Relaxed structures from a DFT study of Nb on Hf's site near the interface of monoclinic HfO2(001) on amorphous SiO2

They can include metastable forms and reference structures, such as a clean host or a free molecule. Learned potentials proposed many of the starting structures, and made any amorphous part.

A periodic cell (Hf99NbO356Si78, charge -1, net moment 2 μB), relaxed in HSE06:
534
Lattice="11.5873 11.5557 0 -11.3424 11.5557 0 0 0 26.6217" pbc="T T T"
O 0.524 4.074 0.048
O -0.964 1.821 0.114
O 2.885 8.694 0.089
O -3.53 8.848 0.108
O 7.917 8.803 0.099
O -8.022 11.306 0.095
O 3.465 11.344 0.104
O -0.843 13.387 0.111
O 0.65 15.638 0.056
O 2.983 20.195 0.092
O 1.125 6.771 0.171
O 1.294 18.285 0.212
O -5.161 15.685 0.304
O 6.285 15.723 0.315
O -1.826 5.301 0.518
O 0.584 9.329 0.503
O -8.57 13.83 0.504
O 2.906 13.872 0.514
O -1.707 16.851 0.521
O 0.695 20.86 0.528
O -3.884 11.807 0.625
O 7.572 11.816 0.634
O -6.008 7.032 0.749
Hf -5.776 11.413 0.685
Hf 5.679 11.39 0.703
O 5.299 7.031 0.907
Hf 3.673 18.347 0.944
Nb 3.296 6.764 1.035
Hf -1.454 9.017 0.965
Hf -1.379 20.565 0.986
Hf 0.792 2.239 1.224
Hf 0.909 13.79 1.228
Hf -3.697 4.495 1.251
Hf -3.581 16.034 1.259
Hf -2.219 12.344 1.411
Hf 9.241 12.348 1.411
Hf -6.61 14.755 1.394
Hf 4.857 14.758 1.396
Hf 0.15 5.596 1.564
Hf 6.742 7.935 1.643
Hf -9.07 10.096 1.554
Hf 2.417 10.097 1.564
Hf 0.244 17.142 1.59
Hf -4.638 7.998 1.675
O 3.595 4.791 1.794
O -10.151 11.87 1.784
O 1.324 11.885 1.788
O -3.025 14.233 1.828
O 8.437 14.248 1.818
O 3.744 16.472 1.766
O -5.612 9.731 1.894
O 5.861 9.738 1.901
O -0.835 7.356 1.997
O -0.721 18.906 2.005
O -1.34 10.695 2.398
O 10.126 10.697 2.399
O -5.862 12.984 2.374
O 5.608 13.028 2.375
O 0.912 3.783 2.541
O -3.716 6.173 2.463
O 1.03 15.335 2.547
O -3.601 17.72 2.462
O -8.185 8.35 2.567
O 3.275 8.443 2.646
O -0.636 1.752 2.744
O -2.845 8.67 2.721
O 8.617 8.674 2.725
O -0.522 13.308 2.743
O 1.707 6.299 2.783
O -7.616 10.949 2.79
O 3.879 11 2.775
O -5.032 15.569 2.834
O 6.432 15.585 2.831
O 1.787 17.825 2.831
O -1.123 5.124 3.222
O 3.664 14.416 3.227
O -1.027 16.671 3.228
O 1.219 9.747 3.27
O -3.197 12.11 3.291
O 8.277 12.124 3.295
O -7.795 14.368 3.259
O 1.366 21.291 3.277
O -5.58 7.577 3.486
O 5.935 7.609 3.551
Hf 2.666 4.611 3.652
Hf -1.956 6.971 3.702
Hf -6.63 9.341 3.745
Hf 4.847 9.355 3.747
Hf -11.131 11.559 3.654
Hf 0.34 11.56 3.652
Hf -4.202 13.841 3.692
Hf 7.274 13.853 3.69
Hf 2.743 16.179 3.696
Hf -1.867 18.535 3.702
Hf -7.367 12.588 4.04
Hf 4.1 12.618 4.032
Hf 1.794 7.948 4.133
Hf -2.797 10.299 4.098
Hf 8.664 10.297 4.092
Hf 1.883 19.487 4.131
Hf -0.591 3.364 4.15
Hf -5.144 5.693 4.176
Hf -0.488 14.912 4.157
Hf -5.03 17.257 4.171
O -9.407 12.329 4.423
O 2.063 12.35 4.418
O -2.602 3.053 4.507
O 4.335 5.38 4.504
O -4.809 10.024 4.464
O 6.664 10.065 4.468
O -2.486 14.59 4.516
O 4.447 16.945 4.487
O -0.229 7.568 4.56
O -0.125 19.116 4.567
O -0.922 10.561 5.05
O 10.545 10.552 5.049
O -5.477 12.861 5.047
O 5.989 12.884 5.045
O 1.313 3.633 5.104
O -3.244 5.937 5.117
O 1.427 15.198 5.104
O -3.127 17.485 5.12
O -7.826 8.247 5.159
O 3.663 8.247 5.193
O -0.313 1.468 5.338
O -0.187 13.027 5.343
O 2.069 6.089 5.407
O -2.504 8.386 5.374
O -7.083 10.708 5.355
O 4.379 10.729 5.353
O -4.736 15.323 5.393
O 6.733 15.341 5.391
O 2.19 17.632 5.419
O -2.394 19.942 5.378
O 1.373 8.989 5.917
O -3.183 11.298 5.929
O 8.288 11.302 5.936
O -7.741 13.579 5.922
O 3.721 13.614 5.907
O 1.484 20.522 5.925
O -0.96 4.394 5.954
O -0.845 15.941 5.961
O -5.505 6.601 6.05
O 5.962 6.575 6.073
Hf 1.596 1.742 6.278
Hf -2.972 4.061 6.34
Hf -0.601 8.624 6.332
Hf -5.179 10.961 6.295
Hf 6.291 10.968 6.294
Hf 1.721 13.297 6.282
Hf -2.863 15.612 6.343
Hf -0.493 20.178 6.338
Hf 3.931 6.359 6.376
Hf 4.054 17.916 6.373
Hf -8.36 9.654 6.744
Hf 3.119 9.658 6.749
Hf -1.436 11.976 6.709
Hf 10.031 11.977 6.707
Hf -6.025 14.305 6.719
Hf 5.445 14.313 6.718
Hf 0.787 5.067 6.772
Hf -3.757 7.351 6.787
Hf 0.894 16.622 6.786
Hf -3.644 18.903 6.789
O -9.33 11.442 7.046
O 2.144 11.451 7.048
O 4.363 4.527 7.148
O -4.743 9.124 7.108
O 6.713 9.123 7.105
O -2.371 13.793 7.138
O 9.097 13.796 7.134
O 4.494 16.095 7.148
O -0.143 6.859 7.232
O -0.029 18.412 7.238
O -0.583 10.281 7.644
O -0.463 21.836 7.647
O 1.656 3.358 7.716
O -5.131 12.604 7.666
O 6.334 12.613 7.664
O 1.774 14.914 7.716
O -2.889 5.659 7.769
O -7.462 7.96 7.768
O 4.004 7.959 7.785
O -2.77 17.212 7.773
O -6.677 10.518 7.935
O 4.791 10.523 7.938
O 0.109 1.293 7.95
O 2.453 5.919 8.039
O -2.104 8.193 8.033
O 0.228 12.847 7.952
O -4.318 15.181 7.998
O 7.149 15.185 7.994
O 2.573 17.474 8.041
O -1.986 19.75 8.037
O 2.01 9.302 8.509
O -2.513 11.637 8.521
O 8.956 11.642 8.524
O 4.404 13.99 8.541
O 2.133 20.856 8.511
O -0.305 4.709 8.613
O -7.054 13.988 8.551
O -0.187 16.263 8.621
O -4.796 7.035 8.68
O 6.675 7.039 8.692
Hf -5.793 8.806 8.937
Hf 5.672 8.807 8.941
Hf -10.374 11.114 8.871
Hf 1.092 11.114 8.87
Hf -3.429 13.426 8.9
Hf 8.038 13.43 8.898
Hf 3.326 4.207 8.97
Hf 3.446 15.764 8.97
Hf -1.225 6.511 9.058
Hf -1.11 18.068 9.065
Hf -6.636 12.151 9.286
Hf 4.829 12.155 9.284
Hf 0.164 2.898 9.368
Hf -4.361 5.207 9.431
Hf -2.083 9.831 9.354
Hf 9.381 9.835 9.355
Hf 0.283 14.45 9.372
Hf -4.239 16.761 9.433
Hf 2.497 7.555 9.451
Hf 2.614 19.109 9.451
O -4.07 9.534 9.732
O 7.396 9.542 9.73
O -8.633 11.811 9.669
O 2.833 11.812 9.67
O -1.823 2.442 9.87
O 0.532 7.105 9.921
O -1.703 13.992 9.875
O 5.22 16.45 9.863
O -6.244 16.452 9.865
O 0.651 18.659 9.924
O -0.207 10.133 10.201
O -0.085 21.687 10.204
O 2.023 3.178 10.308
O -4.752 12.396 10.258
O 6.712 12.4 10.256
O 2.143 14.736 10.307
O -2.501 5.379 10.396
O -7.039 7.736 10.392
O 4.43 7.738 10.4
O -2.38 16.931 10.399
O 0.468 0.991 10.547
O -6.323 10.226 10.515
O 5.142 10.229 10.516
O 0.591 12.547 10.548
O -4.005 14.845 10.534
O 7.463 14.848 10.53
O 2.835 5.6 10.635
O 2.957 17.155 10.636
O -1.767 7.911 10.732
O -1.648 19.466 10.736
O 2.114 8.835 11.108
O -2.493 10.949 11.139
O 8.972 10.951 11.14
O -7.022 13.171 11.074
O 4.443 13.179 11.069
O 2.234 20.388 11.109
O -0.209 3.875 11.251
O -0.089 15.426 11.255
O -4.748 6.121 11.517
Hf -9.019 12.764 11.523
Hf 2.446 12.765 11.523
O -4.625 17.674 11.526
Hf -2.244 3.628 11.58
Hf 4.713 5.926 11.624
Hf -4.399 10.454 11.602
Hf 7.065 10.458 11.602
Hf -2.125 15.182 11.585
Hf 4.835 17.48 11.621
Hf 0.118 8.249 11.706
Hf 0.238 19.805 11.708
Hf -0.708 11.531 11.828
Hf 10.758 11.531 11.828
Hf -5.211 13.753 11.794
Hf 6.255 13.757 11.791
Hf -7.613 9.465 11.896
Hf 3.854 9.466 11.898
Hf 1.558 4.591 12.027
Hf 1.677 16.146 12.028
O -8.442 11.138 12.348
O 3.025 11.142 12.349
Hf -3.049 7.028 12.378
O -3.935 8.756 12.378
O 7.525 8.759 12.377
Hf -2.93 18.587 12.386
O -6.332 15.409 12.492
O 5.135 15.414 12.489
O 1.463 6.872 12.571
O 1.584 18.424 12.571
O -0.443 9.836 12.709
O -0.323 21.392 12.711
O 2.542 2.888 12.847
O -1.706 13.201 12.8
O 9.76 13.203 12.797
O 2.665 14.446 12.845
O -4.139 12.225 12.881
O 7.327 12.228 12.879
O -7.462 7.709 13.001
O 4.003 7.713 13.005
O -3.727 14.624 13.042
O 7.739 14.627 13.039
O -2.111 4.941 13.084
O -6.007 10.504 13.086
O 5.458 10.508 13.089
O -1.994 16.499 13.087
O -0.978 7.068 13.179
O -10.653 12.205 13.154
O 0.811 12.206 13.154
O -0.857 18.624 13.18
O 3.289 5.391 13.269
O 3.41 16.944 13.269
Si -7.346 14.659 13.542
Si 4.12 14.664 13.537
Si 2.716 6.881 13.587
O -6.565 13.152 13.606
O 4.903 13.158 13.599
Si -3.095 13.257 13.645
Si 8.371 13.261 13.642
Si 2.838 18.434 13.586
O 0.477 4.777 13.652
O 0.596 16.332 13.653
Si -0.875 5.578 13.934
Si -0.756 17.133 13.935
Si -6.311 11.604 14.233
Si 5.153 11.611 14.231
O 1.6 9.818 14.27
O 1.721 21.371 14.269
O -3.394 6.917 14.361
O -3.269 18.487 14.37
Si -10.644 11.274 14.463
Si 0.819 11.274 14.463
O 2.299 7.401 15.065
O -7.541 11.044 15.077
O -0.686 11.011 15.058
O 10.783 11.013 15.064
O 3.918 11.064 15.075
O -7.451 15.073 15.054
O 4.019 15.073 15.052
O 2.42 18.954 15.064
O -3.149 13.235 15.269
O 8.318 13.237 15.266
O -5.21 11.802 15.386
O 6.254 11.809 15.384
O -1.054 5.371 15.534
Si 1.614 8.795 15.537
O -0.935 16.927 15.535
Si 1.732 20.346 15.535
O -2.498 9.089 15.558
O 8.96 9.107 15.574
O -9.833 11.952 15.714
O 1.623 11.953 15.718
Si -3.24 7.645 15.768
Si -3.114 19.212 15.78
O 0.071 8.646 15.967
Si -1.116 9.763 16.01
O 0.188 20.196 15.961
Si -0.99 21.323 16.017
Si -4.457 12.94 16.232
Si 7.01 12.943 16.229
Si -8.57 11.116 16.3
Si 2.893 11.125 16.301
O -4.696 7.848 16.417
O 6.775 7.846 16.438
O -5.35 14.291 16.437
O 6.122 14.298 16.437
Si -6.743 15.134 16.489
Si 4.728 15.14 16.485
O -9.013 9.589 16.678
O 2.46 9.594 16.677
O 4.769 5.151 16.788
O 4.892 16.716 16.777
O -2.443 6.868 16.978
O -2.305 18.439 16.983
Si -1.213 5.832 17.071
Si -1.084 17.392 17.071
O -1.248 10.318 17.504
O 10.242 10.32 17.514
O -7.821 14.514 17.508
O 3.652 14.524 17.507
O 0.143 6.557 17.571
O -7.942 11.869 17.567
O 3.52 11.879 17.569
O 0.282 18.104 17.566
O -6.889 7.707 17.659
O 4.571 7.705 17.655
O -4.141 12.332 17.694
O 7.327 12.331 17.69
Si -5.378 8.311 17.786
Si 6.079 8.311 17.799
Si 4.192 6.148 17.932
O -5.136 9.896 17.873
O 6.316 9.897 17.881
Si 4.322 17.705 17.93
O 2.612 5.997 18.115
O 2.745 17.549 18.134
O -1.444 4.665 18.215
O -1.325 16.228 18.214
Si -8.274 13.239 18.37
Si 3.194 13.252 18.369
O 1.495 1.704 18.697
Si -4.434 11.084 18.714
Si 7.031 11.085 18.712
O 1.62 13.284 18.691
Si 1.195 6.369 18.772
Si 1.321 17.919 18.778
Si -1.404 10.592 19.07
Si 10.063 10.587 19.079
O -4.81 7.689 19.184
O 6.63 7.696 19.208
O 4.953 5.666 19.268
O 5.099 17.214 19.255
O -2.998 10.703 19.378
O 8.466 10.694 19.371
O -0.599 11.937 19.43
O 10.857 11.935 19.455
O 1.325 7.722 19.623
O 1.444 19.273 19.629
Si -0.753 4.377 19.687
O 0.652 5.183 19.723
O -7.375 13.279 19.691
O 4.096 13.292 19.689
Si -0.64 15.936 19.686
O 0.768 16.736 19.727
Si 0.506 13.031 19.842
Si 0.385 1.466 19.856
O -0.714 9.395 19.919
O -5.524 11.385 19.863
O 5.951 11.402 19.866
O -0.595 20.945 19.932
O -0.44 2.835 20
O -0.331 14.391 19.992
Si -5.325 6.43 20.055
Si 6.117 6.431 20.075
O -4.088 5.447 20.318
O -3.983 17.006 20.324
O 1.822 10.132 20.444
Si 0.73 8.925 20.493
O -9.645 10.121 20.458
Si 0.849 20.472 20.504
Si -6.525 12.343 20.684
Si 4.942 12.353 20.683
O -1.676 4.863 20.924
O -1.567 16.418 20.92
O -10.156 12.551 21.203
O 1.309 12.563 21.188
O -6.006 6.828 21.478
O 5.441 6.814 21.503
O 3.802 11.553 21.546
O -5.505 13.278 21.495
O 5.955 13.283 21.511
Si -3.141 5.015 21.552
Si -9.266 11.232 21.59
Si 2.198 11.244 21.576
O -7.662 11.543 21.553
Si -3.032 16.571 21.554
O 0.555 8.488 22.043
O -6.136 15.744 21.999
O 5.351 15.76 21.991
O 7.872 15.152 22.148
O 0.676 20.029 22.054
O -3.607 15.154 22.15
Si -5.106 14.554 22.378
Si 6.37 14.563 22.38
Si 5.017 5.689 22.593
Si 5.154 17.264 22.567
O -3.177 6.199 22.677
O -3.052 17.756 22.68
O -9.749 10.6 23.022
O 1.709 10.623 23.007
O 3.66 17.387 23.102
O 3.538 5.828 23.153
Si 0.746 9.345 23.402
Si 0.864 20.884 23.414
O -5.465 5.853 23.85
O -0.695 9.818 23.932
O -5.287 13.996 23.894
O 6.185 14.03 23.904
O -5.327 17.365 23.856
O -0.573 21.37 23.939
Si -4.067 6.615 23.986
Si -3.953 18.163 23.984
O 7.088 8.165 24.243
O -4.341 8.175 24.252
O 10.236 12.245 24.344
O -1.201 12.255 24.333
O -0.252 2.971 24.424
O 1.714 4.622 24.355
O -0.106 14.536 24.423
O 1.831 16.222 24.361
O -3.185 10.417 24.491
O 8.273 10.388 24.493
Si 3.213 5.155 24.608
O 1.345 8.437 24.587
O -7.812 12.952 24.586
O 3.658 12.995 24.595
Si 3.337 16.728 24.557
O 1.443 19.964 24.605
O -0.745 5.495 24.754
Si -1.658 10.766 24.797
Si 9.795 10.751 24.805
O -0.628 17.053 24.759
Si -6.538 13.957 24.898
Si 4.935 13.99 24.908
O -7.197 15.411 24.917
O 4.273 15.451 24.914
Si 0.332 4.342 25.06
Si 0.455 15.91 25.07
Si -0.378 1.597 25.213
Si -0.243 13.164 25.216
O -3.311 6.017 25.287
Si -4.189 9.421 25.296
Si 7.26 9.4 25.298
O -3.188 17.595 25.294
O -5.52 10.203 25.713
O 5.943 10.203 25.723
O -10.219 12.608 25.658
O 1.261 12.636 25.681
O 3.565 17.77 25.707
Si -1.774 6.21 25.768
O 3.421 6.16 25.774
Si -1.653 17.769 25.776
O -1.35 7.725 25.995
Si -8.585 12.628 25.977
Si 2.897 12.662 25.991
O -1.192 19.273 26.012
Si 1.406 8.253 26.186
Si 1.479 19.77 26.205
O 9.957 10.744 26.42
O -1.494 10.763 26.411
O -6.131 13.36 26.366
O 5.335 13.399 26.379
